DFT results

When the reaction BH3(g) → BH2* + H* (dissociative adsorption) at the two atoms of one dimer (bare Si and bare Si) on otherwise Cl-passivated Si(001)-2×1 surface (2.36 nm² supercell) is calculated with r²SCAN+rVV10 (remark: the saddle covers only a later part of the step), the B-Si distance at the transition state (a bond that the reaction forms) is 1.98 Å, the H-Si distance at the transition state (a bond that the reaction forms) is 1.52 Å, the B-H distance at the transition state (a bond that the reaction breaks) is 1.87 Å and the lower bound on the transition state's imaginary frequency is 286 cm-1. We ran DD-RSH-CAM on interstitial Co in zinc-blende InP [F-43m] (remark: a lower state may be missing; this method missed its lab check on levels) and found that its emission width at 300 K (hole capture at charge +1) is 0.31 eV. We ran DD-PBE0 on HSE06 geometries on Cu substituting for Ti (CuTi) in anatase titania (charge 0, spin 3/2, about C2v symmetry, nucleus: O with 1 Cu at 2.02 Å and 2 Ti at 2.10 Å, 2.02 Å from the atom with the most spin) (remark: a lower, rearranged state exists) and found that its isotropic ¹⁷O hyperfine coupling a is -25.6 MHz, its axial ¹⁷O hyperfine coupling b (A∥ = a + 2b) is -37.6 MHz, its quadrupole coupling eQVzz/h of ¹⁷O is -12.3 MHz and its net spin on the atom (in its Voronoi cell) is 0.976 electrons. We ran r²SCAN+rVV10//rev-vdW-DF2 on the formation of Ti(C6H6)* and cyclo[CCHCHCHCHCH]* from Ti(cyclo[CCHCHCHCHCH])(C6H6)* on the Al3Ti(110) surface terminated by Al atoms (remark: this method puts whole depositions too far uphill) and found that its reaction energy (each species adsorbed separately) is -0.42 eV. We ran transition-state theory on optB88-vdW//r²SCAN+rVV10 on the reaction [CH3O3S]* + Ru(EtCp)2 → EtCp* + [CH3O3S]Ru(EtCp) (Ru(EtCp)2 = bis(ethylcyclopentadienyl)ruthenium) at a full inhibitor layer of methanesulfonic acid (bound by MeSO3H + OH* → CH3SO3* + H2O; 3.4 per nm²), less one molecule per cell, on amorphous SiO2 with 4.1 OH/nm² (lateral cell area 1.45 nm², under 10 Pa of gas) (remark: not checked against measurements; from a constrained structure, not a true saddle; one patch of a glass that a learned potential made; the constraint may raise the top; the slab has a lower form; with estimated vibrations) and found that its log10 of the net rate per site in s⁻¹, ignoring competing reactions (150 °C) is -34.3, its log10 of the net rate per site in s⁻¹, ignoring competing reactions (250 °C) is -28.3 and its log10 of the net rate per site in s⁻¹, ignoring competing reactions (350 °C) is -24.3. When I-atom loss on electron ionization of gaseous ICN (products: CN⁺ + I + 2 e⁻) (parent molecule: cyanogen iodide) is calculated with ωB97M-V//ωB97X-D3(BJ), the thermochemical threshold energy at 0 K is 17.32 eV. We ran r²SCAN+rVV10 on Pb-doped antipolar orthorhombic Pbca ZrO2 with 9.38% Pb on the cation sites and 4.69% charge-compensating O vacancies on the O sites (stress-free, Zr29Pb3O61 SQS supercell, one configuration) (remark: not checked against measurements) and found that its shortest edge of the pseudocubic cell is 5.013 Å, its middle edge of the pseudocubic cell is 5.154 Å and its longest edge of the pseudocubic cell is 5.300 Å. We ran GGA-PBEsol on tetragonal (P42/nmc) Hf0.5Zr0.5O2 with Al on 6.25% of the cation sites, Ga on 6.25% of the cation sites and compensating vacancies on 3.12% of the O sites (stress-free, one quasi-random Hf14Zr14Al2Ga2O62 cell) (remark: not checked against measurements; the tetragonal cell is distorted, and is tetragonal only on average) and found that its calculated band gap (counting any defect levels) is 3.86 eV. When randomly placed Si vacancies in Mo3Si [Pm-3n] (6.2 per 100 lattice sites, or 25% of the Si sites) is calculated with LDA on PBEsol geometries, the density of states at the Fermi level is 0.43 states/(eV atom). We ran RPBE-D3//r²SCAN+rVV10 on Mo(NtBu)2(NMe2)2 adsorbed on β-Si3N4(0001) with 6.0 F and 6.0 NH per nm² (intact molecule, surface coverage 0.67 nm^-2) (remark: not checked against measurements) and found that its adsorption energy (negative if bound) is -0.68 eV. When P on B's site in cubic BAs [F-43m] (charge +2, no free-carrier scattering, 1e20 defects/cm³) is calculated with PBEsol (partly with r²SCAN force constants) + T-matrix and Boltzmann transport (remark: the same calculation in r2SCAN missed its lab check on dopants that give free carriers; from a small supercell, whose images affect the defect strongly), the lattice thermal conductivity at 200 K is 365 W/(m K), the lattice thermal conductivity at 400 K is 222 W/(m K) and the lattice thermal conductivity at 600 K is 161 W/(m K). When RhCl(CO)2 adsorbed on Rh(111) precovered with 23.8 B per nm² (1.01 nm² cell) is calculated with rev-vdW-DF2 (remark: the surface itself rearranges; an adsorbed state may be short-lived; it may split as it lands; the layer has a lower arrangement that the search missed), the net Bader charge on the adsorbate is -0.84 e, the work function change on adsorption is 0.29 eV and the highest harmonic wavenumber of the adsorbate is 1897 cm-1. We ran r²SCAN on r²SCAN+rVV10 geometries on a surface O atom (bonded to 3 Hf, and to Hf of the adsorbate; 1.1 Å below the adsorbate-free surface's top heavy atom) beside the adsorbed product of the step O-HfI3* + H2O → O-HfI2(OH)* + HI (earlier: HfI4 binds at O-H and loses I as HI) on hydroxylated monoclinic HfO2(-111), with 2.3 terminal OH and 2.3 bridging OH per nm² (coverage 0.76 per nm²) (remark: the product may have lower forms) and found that its Bader charge of O (ground state) is -1.33 e and its Bader charge of O (with the core hole, counting its charge) is -0.83 e. When the formation of Al(N(CH3)2)(Me-amd)* and N(CH3)2* from the surface-bound amidinate complex Al(N(CH3)2)2(Me-amd) on the Al/Sc-terminated (111) facet of Al3Sc (Me-amd: N,N'-dimethylacetamidinate) is calculated with optB88-vdW//rev-vdW-DF2 (remark: this method puts whole depositions too far uphill), the reaction energy (each species adsorbed separately) is -0.36 eV. We ran r²SCAN+rVV10 on antipolar orthorhombic HfO2 (space group Pbca) in which lanthanum and cerium substitute for 6.25% and 3.12% of the cations, respectively, and 1.56% of the oxygen sites are left empty to compensate (stress-free, Hf29La2CeO63 SQS supercell, one configuration) and found that its volume per cation site is 33.85 Å³. We ran DD-PBE0 + transition-state theory with r²SCAN prefactors on an O vacancy in amorphous InGaZnO4 (cooled at 270 K/ps) (168-atom sample no. 3) (remark: a learned potential made the glass; not checked against measurements; corrected for the glass's own relaxation) and found that its activation energy of the defect's diffusivity (charge +2, 100 to 400 °C) is 1.30 eV and its log10 of the diffusivity's Arrhenius prefactor in cm²/s (charge +2, 100 to 400 °C) is -1.9. When the reaction N-H* + Hf(OiPr)4 → N-Hf(OiPr)3* + iPrOH (Hf(OiPr)4 = tetraisopropoxohafnium) on AlN(0001), with NH2 on three in four of the top Al atoms and NH3 on the rest (1.00 nm² cell, gas at 10 Pa) is calculated with transition-state theory on r²SCAN+rVV10 (remark: this method missed its lab check on sticking probabilities; a lower path may exist; crowded by its periodic images; the polar slab has an unscreened field), the Arrhenius activation energy of the reaction from the adsorbed state (250 °C) is 0.89 eV, the log10 of the prefactor of the reaction from the adsorbed state in s⁻¹ (250 °C) is 11.2, the log10 of the rate constant of the reaction from the adsorbed state in s⁻¹ (250 °C) is 2.7, the log10 of the reverse rate constant in s⁻¹ (250 °C) is 0.7 and the log10 of the reaction probability per collision (250 °C) is -5.5. When gaseous MoCl(OEt) (name: chloro(ethoxo)molybdenum) is calculated with binary-encounter-Bethe (BEB) theory on Hartree-Fock orbitals with an ωB97M-V threshold (remark: not checked against measurements; Hartree-Fock's electronic state may differ from DFT's), the electron-impact ionization rate coefficient (Maxwellian electrons, kT = 2 eV) is 4.5e-16 m³/s, the electron-impact ionization rate coefficient (Maxwellian electrons, kT = 3 eV) is 3.2e-15 m³/s, the electron-impact ionization rate coefficient (Maxwellian electrons, kT = 5 eV) is 2e-14 m³/s and the electron-impact ionization rate coefficient (Maxwellian electrons, kT = 10 eV) is 1e-13 m³/s. We ran PBEsol on r²SCAN geometries on the stacking fault on (110) in molybdenum disilicide [I4/mmm] (fault vector 1/4[1-11], 2% in-plane biaxial compressive strain) (remark: the same calculation in r2SCAN missed its lab check) and found that its fault energy is 367 mJ/m². We ran r²SCAN+rVV10 on Pbca ZrO2 doped with 6.25% Sc on the cation sublattice, with 1.56% charge-compensating plus 1.56% uncompensated vacancies on the O sublattice (stress-free, Zr30Sc2O62 SQS supercell, one configuration) and found that its volume per cation site is 33.56 Å³. When the NiSi(111) slab with one Ag atom substituted at the Si site 4.9 Å below its Ni/Si-terminated surface (indices refer to a cell with b < a < c) is calculated with rev-vdW-DF2, the height of Ag above the clean surface's top atoms is -4.80 Å, the displacement of Ag from the lattice site is 0.17 Å, the distance from Ag to the nearest Ni is 2.53 Å, the distance from Ag to the nearest Si is 2.64 Å, the Bader charge of Ag is -0.12 e and the largest displacement of a host atom is 0.38 Å. We ran ωB97M-V/C-PCM//B3LYP-D4 with no outer waters and a literature proton hydration energy on the dissociation C6H5NO2 ⇌ C6H4NO2⁻ + H⁺ in water (ligand, in any protonation state: picolinate) (remark: the same calculation in ωB97M-V/SMD missed its lab check) and found that its pKa at 25 °C is 6.8. When atomic H adsorbed on Ru(0001), with a full layer of H in fcc hollows (0.99 adsorbates per nm²) is calculated with RPBE, the shortest bond from adsorbate H to surface Ru is 1.60 Å. We ran PBEsol ΔSCF on r²SCAN geometries on an Al atom (bonded to 5 O at 1.80 to 2.06 Å and 1 N at 1.99 Å; 2.1 Å into the amorphous Al2O3 from the electrode's outer plane) in a stack of amorphous Al2O3 film with TaN(001) top and bottom electrodes and 4.8 × 10¹⁴ cm⁻² of extra oxygen (remark: atoms' shifts narrowly missed their lab check; one small model of the interface; the stack has a lower, rebuilt form; the shift's zero is unsure by a few tenths of an eV; the frozen core made Al's shifts 12% off in test molecules) and found that its core-level Al 2p binding-energy shift (relative to the mean line 3 to 5.5 Å from the metal in the amorphous Al2O3) is -0.39 eV, its initial-state part of the Al 2p shift (relative to the mean line 3 to 5.5 Å from the metal in the amorphous Al2O3) is 0.09 eV and its final-state (screening) part of the Al 2p shift (relative to the mean line 3 to 5.5 Å from the metal in the amorphous Al2O3) is -0.48 eV. We ran PBE0-D3(BJ) on the gas-phase reaction Al(CH2CHCH2)(CH3)2 → Al(CH3)2 + CH2CHCH2 (remark: not checked against measurements) and found that its reaction enthalpy at 298 K is 275.4 kJ/mol and its reaction entropy at 298 K and 1 bar is 171 J/(mol K). We ran r²SCAN on a pair made of H in an interstitial position and H in an interstitial position (H_i–H_i) in α-aluminium oxide [R-3c] (charge 0, Ci symmetry, local vibrational mode: the 4th highest of 5, mainly a rattling of the whole H2 molecule) and found that its share of the mode's kinetic energy (on one of the defect's two H) is 0.46, its share of the mode's kinetic energy (on the other of the defect's two H) is 0.46 and its angle of the motion from the c axis (for the other of the defect's two H) is 88 degrees. When Li on Zr's site in ZrO2 [Pca21] is calculated with r²SCAN with HSE06 band edges (remark: a further charge may be stable), the highest stable charge is 1 e and the lowest stable charge is -3 e. We ran RPBE//rev-vdW-DF2 on cyclo[C(CHC)CCCHCHCH]* + O* → cyclo[C(CC)CCCHCHCH]* + OH* on Mo(321) and found that its activation barrier from the separately adsorbed reactants is 1.77 eV. We ran GGA-PBEsol on the (31-40)-oriented 180° domain wall in CdS with the wurtzite structure (IDB* inversion domain boundary, kinks every 3½ unit cells, wall step by motion of these kinks) (remark: not checked against measurements) and found that its wall energy is 115.2 mJ/m², its barrier for the whole wall to move one step is 48.9 mJ/m² and its change in polarization across the wall is 106.8 μC/cm². We ran r²SCAN on Sb on Ga's site at the I2 stacking fault on (0001) in GaN [P63mc] (charge 0) (remark: not checked against measurements; a lower structure may be missing) and found that its segregation energy (on the site nearest the fault plane, negative if bound) is -0.064 eV, its segregation energy (on the lowest site near the fault, negative if bound) is -0.069 eV and its change in the fault energy per 1% of sites (estimated for a dilute random solution) is -1.4 mJ/m². When an In atom (bonded to 6 O at 2.10 to 2.34 Å) in amorphous oxide with a metal composition of In:Ga:Zn = 3:1:1 (melt-quench model no. 3, without defects) is calculated with r²SCAN with semicore states (remark: such values missed their lab check, which had only other elements; a learned potential made the glass; the sign means little, as η is near 1), the quadrupole coupling C_Q of ¹¹⁵In is -162 MHz. We ran r²SCAN+rVV10 on a surface Zn atom (bonded to 4 O; 1.6 Å below the surface's top heavy atom; one of 8 alike) of hydroxylated wurtzite ZnO(10-10), with 3.0 terminal OH, 3.0 bridging OH and 3.0 H2O per nm² and found that its shortest bond length Zn-O is 1.91 Å and its longest bond length Zn-O is 2.02 Å.